Relaxed structures from a DFT study of the aqueous cleavage of the Si-N bond of Si(NH2)2(OH)-NHSiH3 (a cluster model of silicon nitride) by H3PO4; 2 further explicit waters

They can include metastable forms and fragments. Learned potentials proposed many of the starting structures.

The reactants' complex (16 H, 3 N, 7 O, 1 P and 2 Si atoms, singlet), relaxed in B3LYP-D4 in a continuum of water:
29
pbc="F F F"
N -2.326 2.249 -1.732
Si -1.386 0.98 -1.155
N 0.012 0.55 -2.287
O -2.309 -0.355 -1.192
N -0.556 1.37 0.272
Si -1.191 1.835 1.818
O 1.1 -3.868 -0.139
P 0.324 -2.457 -0.136
O 1.246 -1.511 -0.863
O 0.162 -2.055 1.391
O -1.064 -2.623 -0.69
O 2.391 0.579 0.373
O 2.209 -0.933 2.612
H -3.057 2.122 -2.428
H -2.042 3.22 -1.634
H 0.678 1.32 -2.427
H -0.317 0.269 -3.219
H -1.882 -1.243 -0.997
H 0.46 1.215 0.265
H -2.67 1.79 1.735
H -0.722 0.908 2.879
H -0.769 3.208 2.199
H 0.607 -4.592 0.284
H 0.551 -0.26 -1.887
H 3.22 0.849 -0.049
H 2.068 -0.21 -0.136
H 2.404 -0.261 1.911
H 1.891 -0.427 3.375
H 0.968 -1.67 1.857

The products' complex (16 H, 3 N, 7 O, 1 P and 2 Si atoms, singlet), relaxed in B3LYP-D4 in a continuum of water:
29
pbc="F F F"
N 1.952 1.519 -0.759
Si 0.127 1.314 -0.605
N -0.646 2.795 -0.598
O -0.326 0.429 -1.87
N -2.037 -2.261 0.088
Si -3.344 -1.142 -0.251
O 1.412 -0.039 2.842
P 0.706 -0.62 1.657
O 1.529 -1.384 0.655
O -0.541 -1.454 2.155
O 0.001 0.61 0.857
O 0.538 -2.053 -1.727
O 2.807 2.127 1.861
H 2.425 0.635 -0.992
H 2.216 2.197 -1.484
H 2.375 1.36 2.316
H -0.644 3.412 0.21
H 0.987 -1.918 -0.847
H -1.136 -1.802 1.389
H -2.864 0.24 -0.037
H -3.862 -1.252 -1.64
H -4.434 -1.452 0.704
H -0.005 -0.52 -1.94
H -0.924 3.268 -1.455
H 2.369 1.841 0.153
H -1.315 -2.317 -0.639
H 1.23 -2.333 -2.345
H -2.35 -3.216 0.278
H 3.756 2.018 2.022

An intermediate (16 H, 3 N, 7 O, 1 P and 2 Si atoms, singlet), relaxed in B3LYP-D4 in a continuum of water:
29
pbc="F F F"
N 1.724 -0.646 1.043
Si 0.002 0.208 0.651
N -1.687 1.081 0.139
O -0.631 -1.198 0.034
N -0.17 0.693 2.29
Si -1.378 1.551 3.2
O 0.778 1.213 -0.444
P 1.465 0.984 -1.88
O 2.322 2.168 -2.178
O 0.236 1.014 -2.906
O 2.104 -0.385 -1.878
O -1.513 -0.998 -2.652
O 1.008 -2.818 -1.391
H 2.189 -0.878 0.154
H 1.657 -1.507 1.596
H -1.805 0.998 -0.876
H -2.53 0.665 0.549
H -0.389 0.234 -2.853
H 0.592 0.395 2.9
H -2.699 0.872 3.141
H -1.576 2.929 2.681
H -0.911 1.609 4.604
H -0.018 -1.91 -0.276
H -1.715 2.088 0.33
H 2.364 -0.02 1.543
H -1.353 -1.202 -1.706
H 1.709 -3.36 -0.998
H 1.459 -1.986 -1.688
H -1.235 -1.795 -3.129

An intermediate (16 H, 3 N, 7 O, 1 P and 2 Si atoms, singlet), relaxed in B3LYP-D4 in a continuum of water:
29
pbc="F F F"
N 0.091 -2.293 -0.353
Si -0.965 -0.663 -0.127
N -2.049 0.905 0.093
O -2.2 -1.511 0.559
N 0.326 0.006 1.003
Si 0.251 -0.41 2.776
O -0.458 2.202 -1.791
P -0.089 0.947 -2.592
O -0.777 0.844 -3.929
O -0.7 -0.318 -1.702
O 1.414 0.699 -2.625
O 0.734 2.729 0.516
O 2.474 -0.666 -0.658
H 0.157 -2.901 0.471
H 1.057 -2.071 -0.636
H -1.633 1.669 -0.478
H -2.987 0.733 -0.284
H 1.694 2.829 0.436
H 0.394 1.06 0.911
H 1.435 0.212 3.396
H 0.278 -1.883 2.858
H -1.015 0.156 3.276
H -2.142 -2.471 0.675
H -2.185 1.238 1.053
H -0.308 -2.867 -1.104
H 1.257 -0.283 0.602
H 0.393 2.634 -0.42
H 2.155 -0.102 -1.431
H 3.398 -0.428 -0.498

An intermediate (16 H, 3 N, 7 O, 1 P and 2 Si atoms, singlet), relaxed in B3LYP-D4 in a continuum of water:
29
pbc="F F F"
N -0.297 0.967 -2.644
Si -0.133 1.042 -0.687
N 1.553 0.703 -0.822
O -0.808 2.556 -0.621
N -0.029 1.078 1.262
Si -1.436 1.782 2.153
O -2.92 -1.955 0.016
P -1.462 -1.643 0.056
O -0.774 -1.623 1.404
O -0.715 -2.656 -0.927
O -1.233 -0.211 -0.627
O 1.691 -2.611 1.855
O 1.887 -2.177 -0.866
H -1.274 1.052 -2.945
H 0.031 0.065 -3.009
H 1.826 -1.191 -0.893
H 2.178 0.889 -0.039
H 2.161 -1.969 2.408
H 0.046 0.083 1.55
H -2.673 1.381 1.461
H -1.26 3.245 2.201
H -1.4 1.214 3.519
H -1.122 2.985 -1.43
H 2.039 0.898 -1.695
H 0.229 1.694 -3.143
H 0.832 1.543 1.575
H 0.775 -2.241 1.747
H 2.004 -2.374 0.094
H 0.285 -2.528 -0.951

An intermediate (16 H, 3 N, 7 O, 1 P and 2 Si atoms, singlet), relaxed in B3LYP-D4 in a continuum of water:
29
pbc="F F F"
N -1.555 -0.324 1.436
Si 0.068 -0.255 0.793
N 0.741 -0.039 2.685
O 0.681 1.275 0.432
N 1.1 -1.626 0.593
Si 1.268 -2.599 -0.827
O 0.024 0.478 -3.151
P -1.143 0.229 -2.116
O -2.213 -0.583 -2.748
O -1.596 1.691 -1.724
O -0.527 -0.448 -0.87
O -2.821 1.971 0.557
O 2.081 1.522 -1.896
H -2.205 -0.897 0.898
H -1.695 -0.517 2.427
H 0.549 -0.869 3.257
H 1.755 0.112 2.73
H 1.677 1.464 -0.994
H 1.673 -1.926 1.379
H 2.26 -3.656 -0.489
H 1.789 -1.857 -2.002
H 0.013 -3.279 -1.24
H -2.373 1.202 1.02
H 0.31 0.752 3.176
H -2.501 2.768 1.008
H 1.066 1.805 1.143
H 2.832 0.908 -1.88
H 0.854 0.884 -2.741
H -2.111 1.813 -0.857

An intermediate (16 H, 3 N, 7 O, 1 P and 2 Si atoms, singlet), relaxed in B3LYP-D4 in a continuum of water:
29
pbc="F F F"
N 0.103 -1.559 -0.347
Si -0.958 0.074 -0.083
N -2.104 1.67 0.044
O -2.247 -0.879 0.5
N -0.17 0.41 1.484
Si -0.563 -0.337 2.992
O 0.275 1.118 -0.988
P -0.304 0.843 -2.423
O -0.756 1.991 -3.247
O -1.448 -0.096 -1.882
O 0.782 0.007 -3.218
O 2.648 -0.047 0.936
O 2.895 -0.559 -1.75
H -0.369 -2.198 -0.992
H 0.217 -2.067 0.534
H -2.609 1.67 0.934
H -1.585 2.551 -0.008
H 3.108 0.751 1.236
H 0.092 1.393 1.587
H 0.391 0.157 4.021
H -0.412 -1.809 2.869
H -1.937 -0.063 3.498
H -2.727 -1.381 -0.173
H -2.813 1.698 -0.695
H 1.043 -1.41 -0.724
H 1.695 0.11 1.156
H 2.863 -0.337 -0.783
H 1.582 -0.27 -2.669
H 3.307 -1.434 -1.808

An intermediate (16 H, 3 N, 7 O, 1 P and 2 Si atoms, singlet), relaxed in B3LYP-D4 in a continuum of water:
29
pbc="F F F"
N 0.193 -1.477 -0.377
Si -0.968 0.085 -0.198
N -2.141 1.615 0.088
O -2.146 -0.844 0.605
N -0.013 0.54 1.423
Si -0.472 -0.291 2.963
O 0.181 1.128 -1.086
P -0.43 0.819 -2.546
O -1.038 2.024 -3.196
O -1.543 -0.14 -1.873
O 0.564 0.039 -3.375
O 2.779 0.247 0.785
O 2.707 -0.592 -1.874
H -0.243 -2.153 -1.011
H 0.371 -1.984 0.495
H -2.911 1.579 -0.587
H -2.578 1.635 1.014
H 3.244 -0.433 1.294
H -0.063 1.557 1.566
H 0.503 0.164 3.98
H -0.339 -1.743 2.744
H -1.835 0.125 3.334
H -2.239 -1.771 0.346
H -1.675 2.517 -0.05
H 1.113 -1.257 -0.788
H 1.007 0.393 1.232
H 2.837 -0.051 -0.151
H 1.972 -0.369 -2.509
H 3.161 -1.362 -2.246
